First-principles data

Within r2SCAN+rVV10, Li$_{3}$TiS$_{3}$Br (space group Amm2) is found to have a D$_{calc}$ of 2.97 g/cm³ and a cohesive energy E$_{c}$ of 4.13 eV per atom.